α-cristobalite SiO$_{2}$(101) surface with 4.9 single silanol groups per nm², band of the Si-O stretch of OH bonded to Si (mixed with the motion of the slab's own bonds; bend of OH bonded to Si; the 2nd highest in wavenumber of 3 such; 2 modes per cell) at the reacting site after the step O-H* + Si(nPr)(OMe)3 → O-Si(OMe)3* + C3H8, simulation cell of 1.6 nm²
functional: PBEsol
remark: the product may have lower forms
⟨d⟩ of the stretching bonds: 1.630 Å

zinc-blende ZnS(110) with 1 ML of H$_{2}$S (one per surface Zn), one-third dissociated into SH and H, band of the free S-H stretch of hydrogen-bonded SH2 bonded to Zn (one mode per cell) at the reacting site before the step S-H* + HfCl4 → S-HfCl3* + HCl, simulation cell of 1.2 nm²
functional: r2SCAN+rVV10
⟨d⟩ of the stretching bonds: 1.346 Å
longitudinal interatomic force constant (Cartesian IFC) of the bond: 24.6 eV/Å²

a-InGaZnO$_{4}$ with 6.9 surface OH sites per nm², band of the O-H stretch of OH bonded to Ga and Si (one mode per cell) at the reacting site after the step O-SiH2(NHtBu)* + H2O → O-SiH2(OH)* + tBuNH2 (earlier: SiH2(NHtBu)2 binds at O-H and loses NHtBu as tBuNH2), simulation cell of 1.2 nm²
functional: r2SCAN+rVV10
remark: one small patch, and a learned potential made the glass; the product may have lower forms
⟨d⟩ of the stretching bonds: 0.969 Å
longitudinal interatomic force constant (Cartesian IFC) of the bond: 46.5 eV/Å²

bare Ru(0001), band of the antisymmetric Ru-C stretch of CH2 bonded to three Ru (mixed with the twist of CH2 bonded to three Ru; the higher in wavenumber of 2 such; one mode per cell) at the reacting site after the step Me* → CH2* + H* (earlier: Me is adsorbed alone), 1.0 nm² cell
functional: PBEsol
remark: the product may have lower forms
⟨d⟩ of the stretching bonds: 2.058 Å

clean silicon (100) surface with p(2×2) dimer buckling, band of the Si-N stretch of N bonded to two C, Hf and Si (one mode per cell) at the reacting site after the step HfCp(NMe2)3 → Hf(C5H5)(NMe2)2* + NMe2*, simulation cell of 1.2 nm²
functional: rev-vdW-DF2
remark: the product may have lower forms
⟨d⟩ of the stretching bonds: 1.888 Å

clean Mo(110), band of the Mo-F stretch of F bonded to Mo and W (4 modes per cell) at the reacting site before the step WF5* → WF4* + F* (earlier: WF6 dissociates at its bond to F), simulation cell of 1.1 nm²
functional: PBEsol
⟨d⟩ of the stretching bonds: 2.189 Å

bare Pt(111), band of the Ru-O stretch of O bonded to Ru (one mode per cell) at the reacting site after the step RuO4 → RuO3* + O*, 1.1 nm² cell
functional: r2SCAN+rVV10
remark: the product may have lower forms
⟨d⟩ of the stretching bonds: 1.672 Å
longitudinal interatomic force constant (Cartesian IFC) of the bond: 43.2 eV/Å²

bare AlN(10$\bar{1}$0), band of the antisymmetric N-C stretch of CH3 bonded to N (mixed with the rock of CH3 bonded to N; the 3rd highest in wavenumber of 3 such; 2 modes per cell) at the reacting site after the step Hf(NMe2)4 → Hf(NMe2)3* + NMe2*, simulation cell of 0.9 nm²
functional: HSE06-D3(BJ)
remark: the product may have lower forms
⟨d⟩ of the stretching bonds: 1.464 Å

O/Ir(111) at θ = 1/4 ML, fcc hollow sites, (2×2), band of the antisymmetric Ru-C stretch of CH bonded to two C and Ru (mixed with the skeletal bend at Ru bonded to 10 C; skeletal bend at C bonded to three C and Ru; the higher in wavenumber of 2 such; one mode per cell) at the reacting site after the step Ru(EtCp)2 → C14H17Ru* + H* (Ru(EtCp)2 dissociates at a C-H bond of an ethyl's CH3), simulation cell of 1.0 nm²
functional: rev-vdW-DF2
remark: the product may have lower forms
⟨d⟩ of the stretching bonds: 2.199 Å

hydroxylated m-HfO$_{2}$(001) surface at a bridging OH coverage of 7.6 nm⁻², band of the antisymmetric Hf-O stretch of OH bonded to two Hf (mixed with the symmetric Hf-O stretch of OH bonded to two Hf; bend of OH bonded to two Hf; 4 modes per cell), simulation cell of 1.1 nm²
functional: r2SCAN+rVV10
⟨d⟩ of the stretching bonds: 2.151 Å
longitudinal interatomic force constant (Cartesian IFC) of the bond: 5.0 eV/Å²

a-Si$_{2}$N$_{2}$O with 1.7 NH$_{2}$, 3.4 OH and 3.4 NH surface sites per nm², band of the Si-N stretch of NH2 bonded to Si (2 modes per cell), simulation cell of 1.2 nm²
functional: rev-vdW-DF2
remark: one small patch, and a learned potential made the glass
⟨d⟩ of the stretching bonds: 1.715 Å

clean Rh(111), band of the C-C stretch of CH bonded to two C and Ru (the higher in wavenumber of 2 such; 2 modes per cell) at the reacting site after the step RuCp2 → Ru(C5H5)* + C5H5*, simulation cell of 1.0 nm²
functional: rev-vdW-DF2
remark: the product may have lower forms
⟨d⟩ of the stretching bonds: 1.432 Å